ZnSiSbAs (Cc), (010) surface by r²SCAN -> specific surface energy 0.65 J/m²
HfZr<sub>2</sub>As<sub>2</sub>Te<sub>2</sub> (R-3m) by r²SCAN -> volume 24.9 Å^3/atom
Ca<sub>2</sub>Sb<sub>2</sub>Te<sub>2</sub>S<sub>3</sub> (P-3m1) by HSE06+D3 -> calculated smallest direct gap 1.27 eV, mass density 4.90 g/cm^3, decomposition energy (negative if stable) 41 meV per atom
NaCuSeF (P4/nmm) by r²SCAN+rVV10, for the best-conducting or the mean polarisation -> lowest plasmon energy for the electric field along the most conductive direction or averaged over directions 1.39 eV